formula  case  functional  remark  result
Hf in place of one Si atom 4.4 Å below the Si-terminated C54-TiSi2(111) surface  axes a < b < c  r2SCAN+rVV10 on rescaled rev-vdW-DF2 geometries  the same calculation in rev-vdW-DF2 missed its lab check on pure metals; the clean surface is partly reconstructed  substitution energy (Hf taken from solid Hf, Si returned to solid Si) 1.20 eV
Ge substituting for one Ru atom at a depth of 4.2 Å in Ru(0001)  -  BEEF-vdW on rescaled rev-vdW-DF2 geometries  the same calculation in rev-vdW-DF2 missed its lab check on pure metals  substitution energy (Ge taken from solid Ge, Ru returned to solid Ru) 0.24 eV
N in place of one Ti atom 2.2 Å below the TiN(100) surface  N relaxes off the site  r2SCAN+rVV10 on rescaled rev-vdW-DF2 geometries  the same calculation in rev-vdW-DF2 missed its lab check on pure metals  substitution energy (N taken from gaseous NH3 minus 3/2 H2, Ti returned to solid Ti) 5.04 eV
single Cu_Si defect 4.4 Å beneath the Si-terminated t-MoSi2(112) surface  -  RPBE on rescaled rev-vdW-DF2 geometries  the same calculation in rev-vdW-DF2 missed its lab check on pure metals  substitution energy (Cu taken from solid Cu, Si returned to solid Si) 1.72 eV
Ga substituting for one Cu atom at a depth of 4.1 Å in Cu(111)  -  BEEF-vdW on rescaled rev-vdW-DF2 geometries  the same calculation in rev-vdW-DF2 missed its lab check on pure metals  substitution energy (Ga taken from gaseous GaH3 minus 3/2 H2, Cu returned to solid Cu) -1.70 eV
substitutional Cl at a top-layer Si site of the Si-terminated Mo3Si(110) surface  Cl displaced from the lattice site after relaxation  r2SCAN+rVV10 on rescaled rev-vdW-DF2 geometries  the same calculation in rev-vdW-DF2 missed its lab check on pure metals  substitution energy (Cl taken from gaseous HCl minus ½ H2, Si returned to solid Si) 0.59 eV; segregation energy (from the like site 3.2 Å deep, negative if this site is favored) -4.94 eV
Ga_Si in TaSi2(10-12) (Si termination, depth 1.9 Å)  -  RPBE on rescaled rev-vdW-DF2 geometries  the same calculation in rev-vdW-DF2 missed its lab check on pure metals  substitution energy (Ga taken from gaseous GaH3 minus 3/2 H2, Si returned to solid Si) -0.35 eV; segregation energy (from the like site 4.2 Å deep, negative if this site is favored) 0.24 eV
RhAl(110) slab with one Cu atom substituted at the Rh site 4.3 Å below its Al/Rh-terminated surface  -  r2SCAN+rVV10 on rescaled rev-vdW-DF2 geometries  the same calculation in rev-vdW-DF2 missed its lab check on pure metals  substitution energy (Cu taken from solid Cu, Rh returned to solid Rh) 2.14 eV
O substituting for one W atom at a depth of 4.4 Å in W(110)  O displaced from the lattice site after relaxation  RPBE on rescaled rev-vdW-DF2 geometries  the same calculation in rev-vdW-DF2 missed its lab check on pure metals  substitution energy (O taken from gaseous H2O minus H2, W returned to solid W) 3.60 eV
Hf-doped stepped Ir(211) (one dopant atom on the Ir site 0.7 Å below the surface)  -  rev-vdW-DF2  this method missed its lab check on pure metals  substitution energy (Hf taken from solid Hf, Ir returned to solid Ir) -3.04 eV; segregation energy (from the like site 4.6 Å deep, negative if this site is favored) -0.78 eV
one antimony atom incorporated on the niobium sublattice of NbSi2 at 1.2 Å below the silicon-terminated (10-12) face  Sb displaced from the lattice site after relaxation  BEEF-vdW on rescaled rev-vdW-DF2 geometries  the same calculation in rev-vdW-DF2 missed its lab check on pure metals  substitution energy (Sb taken from gaseous SbH3 minus 3/2 H2, Nb returned to solid Nb) 0.56 eV
substitutional Sn at a top-layer Al site of the Al-terminated RuAl(100) surface  -  rev-vdW-DF2  this method missed its lab check on pure metals  substitution energy (Sn taken from solid α-Sn, Al returned to solid Al) 0.46 eV; segregation energy (from the like site 5.8 Å deep, negative if this site is favored) -0.88 eV
C in place of one Zr atom 4.3 Å below the Si-terminated ZrSi2(021) surface  axes c < a < b, C relaxes off the site  BEEF-vdW on rescaled rev-vdW-DF2 geometries  the same calculation in rev-vdW-DF2 missed its lab check on pure metals  substitution energy (C taken from gaseous CH4 minus 2 H2, Zr returned to solid Zr) 6.09 eV; segregation energy (from the like site 4.6 Å deep, negative if this site is favored) -0.43 eV
Al in place of one Sc atom 4.9 Å below the Al/Sc-terminated Al3Sc(111) surface  -  rev-vdW-DF2  this method missed its lab check on pure metals  substitution energy (Al taken from solid Al, Sc returned to solid Sc) 2.64 eV
Sn in place of one Si atom in the top plane of the Ru/Si-terminated CsCl-type RuSi(110) surface  -  r2SCAN+rVV10 on rescaled rev-vdW-DF2 geometries  the same calculation in rev-vdW-DF2 missed its lab check on pure metals  substitution energy (Sn taken from solid α-Sn, Si returned to solid Si) -0.29 eV; segregation energy (from the like site 4.2 Å deep, negative if this site is favored) -2.60 eV
Al in place of one Mo atom in the top plane of the Mo(111) surface  -  r2SCAN+rVV10 on rescaled rev-vdW-DF2 geometries  the same calculation in rev-vdW-DF2 missed its lab check on pure metals  substitution energy (Al taken from solid Al, Mo returned to solid Mo) -1.36 eV; segregation energy (from the like site 5.2 Å deep, negative if this site is favored) -1.25 eV
Al in place of one Rh atom 1.8 Å below the Rh(100) surface  -  RPBE on rescaled rev-vdW-DF2 geometries  the same calculation in rev-vdW-DF2 missed its lab check on pure metals  substitution energy (Al taken from solid Al, Rh returned to solid Rh) -1.96 eV; segregation energy (from the like site 3.7 Å deep, negative if this site is favored) -0.28 eV
Ni substituting for one Si atom at a depth of 4.2 Å in Si-terminated RhSi(011) (MnP structure)  indices refer to a cell with b < a < c  r2SCAN+rVV10 on rescaled rev-vdW-DF2 geometries  the same calculation in rev-vdW-DF2 missed its lab check on pure metals  substitution energy (Ni taken from ferromagnetic solid Ni, Si returned to solid Si) 2.88 eV
NiSi(111) slab with one C atom substituted at the Si site 4.9 Å below its Ni/Si-terminated surface  indices refer to a cell with b < a < c  RPBE on rescaled rev-vdW-DF2 geometries  the same calculation in rev-vdW-DF2 missed its lab check on pure metals  substitution energy (C taken from gaseous CH4 minus 2 H2, Si returned to solid Si) 4.63 eV
substitutional Sb at a top-layer Si site of the Si-terminated CoSi2(111) surface  -  RPBE on rescaled rev-vdW-DF2 geometries  the same calculation in rev-vdW-DF2 missed its lab check on pure metals; the thin clean slab is slightly more stable with its upper planes slid  substitution energy (Sb taken from gaseous SbH3 minus 3/2 H2, Si returned to solid Si) -1.48 eV; segregation energy (from the like site 6.1 Å deep, negative if this site is favored) -2.20 eV
substitutional copper on an titanium site in a-Ru50Ti50  mean of the per-site values  PBEsol on r2SCAN geometries  not checked against measurements; a learned potential made the glass; only 1 site gave a value  substitution energy (against bulk Cu and bulk Ti) 1.01 eV
I_Si in IrSi(011) (Si termination, depth 1.5 Å)  indices refer to a cell with b < a < c  BEEF-vdW on rescaled rev-vdW-DF2 geometries  the same calculation in rev-vdW-DF2 missed its lab check on pure metals; a whole plane shifted sideways, so it may depend on the slab's size; metastable, as the impurity lies over 1 eV lower away from the site  substitution energy (I taken from gaseous HI minus ½ H2, Si returned to solid Si) 3.72 eV
Al-terminated θ-CuAl2(001) surface with one Al atom at 4.7 Å depth replaced by Mg  -  BEEF-vdW on rescaled rev-vdW-DF2 geometries  the same calculation in rev-vdW-DF2 missed its lab check on pure metals  substitution energy (Mg taken from solid Mg, Al returned to solid Al) 0.05 eV
Pt_Al in Al3Ta(110) (Al termination, depth 5.3 Å)  -  r2SCAN+rVV10 on rescaled rev-vdW-DF2 geometries  the same calculation in rev-vdW-DF2 missed its lab check on pure metals  substitution energy (Pt taken from solid Pt, Al returned to solid Al) -0.69 eV